In3SbS2 in Immm, (011) surface by r2SCAN meta-GGA => adsorption energy of whole H2O in r2SCAN -0.44 eV
AgSbTeO₆ in Imma, orthorhombic by r2SCAN meta-GGA => shear modulus 84 GPa, Young's modulus 208 GPa
GeSe₂ (germanium(IV) selenide) in P4₂/nmc, tetragonal, (001) slab by band alignment (HSE06, as a correction to r2SCAN+rVV10) => limiting barrier from rutile TiO2 by HSE06 -2.85 eV, barrier for holes from rutile TiO2 by HSE06 -2.85 eV, barrier for electrons from rutile TiO2 by HSE06 at the most stable face 0.61 eV
zinc beryllium telluride (ZnBeTe₂) in I-42d, tetragonal by HSE06 hybrid DFT => computed least direct gap 2.83 eV, computed band gap with spin-orbit coupling 2.47 eV
hexagonal MnNiGa in P63/mmc, (10-12) surface by r2SCAN meta-GGA => adsorption energy of H by r2SCAN -0.64 eV, adsorption energy of Cl by r2SCAN -1.67 eV, adsorption energy of H less that of Cl by r2SCAN 1.03 eV
rubidium tungsten fluoride (Rb₂WF₆) in P-3m1, trigonal by r2SCAN meta-GGA => volume 17 Å³/atom
Rb₂AgAsS₄ in Fddd, orthorhombic by r2SCAN meta-GGA => volume 31 Å³/atom
Si₃As₄ in P-43m, cubic by r2SCAN+rVV10, without spin-orbit coupling, over all directions => mean electron mass 0.36 m_e
magnesium cadmium zinc oxide (Mg₃₀CdZnO₃₂) in P4/mmm, tetragonal, (001) slab by r2SCAN meta-GGA (remark: on the Mg6CdZnO8 side of (001), nearest to Cd and O) => barrier to splitting gaseous H2 in r2SCAN 0.715 eV, energy of H2's fragments side by side in r2SCAN 0.29 eV, transition-state energy for splitting H2 in r2SCAN 0.72 eV
strontium copper oxide (SrCu₂O₂) in I4₁/amd, tetragonal, (100) slab by r2SCAN meta-GGA => ionization energy 3.8 eV
LaTa2O6 in C2/m, (10-1) surface by r2SCAN meta-GGA => surface energy 1.0 J/m2
CaTi(SO4)3 in R3c, neutral O vacancy by r2SCAN meta-GGA => change of the net moment by a vacancy 0.00 μB
hafnium nitride (Hf₄N₃) in R3m, rhombohedral, isolated Sn impurity by r2SCAN meta-GGA => heat of solution of Sn 1.71 eV, heat of solution of Sn at saturation 2.26 eV, change of volume by one atom of Sn 5.6 Å³
Re₃Co intermetallic in P6₃/mmc, hexagonal by r2SCAN meta-GGA => largest atomic moment 0.83 μB, magnetisation 0.14 T, size of the spin polarisation at Fermi level 41 %, lead of parallel spins over the best other order 11 meV per magnetic atom
HfGeSe3 in R-3 by r2SCAN+rVV10 => volume 25 Å³/atom
Pt7Cd in Fm-3m by r2SCAN meta-GGA => net moment 0.0 μB/atom
Mn2SbTe in P-6m2 by r2SCAN meta-GGA => shear modulus 21 GPa, Young's modulus 55 GPa
GeAs (germanium monoarsenide) in C2/m, monoclinic by DD-r2SCANH with spin-orbit coupling => excess of the least direct gap over the band gap by DD-r2SCANH 0.02 eV
Zn5Te4Se in P3m1 by G0W0 with spin-orbit coupling => computed band gap 1.5 eV
VFe₄ intermetallic in Fmmm, orthorhombic, (110) slab by r2SCAN meta-GGA => work function 4.1 eV
calcium rhodium silicide (Ca₂Rh₃Si₅) in Ibam, orthorhombic by r2SCAN meta-GGA => energy of formation -0.8 eV/atom
barium iridium silver hydride (BaIrAgH₆) in F-43m, cubic by r2SCAN meta-GGA => density 6.67 g/cm³, energy above competing phases 86 meV/atom, cohesive energy 3.26 eV/atom
Zr3PtC in Pnma by r2SCAN+rVV10 => energy of formation -0.9 eV/atom
LaMgNi₂ intermetallic in Pmma, orthorhombic by r2SCAN meta-GGA => bulk modulus 61 GPa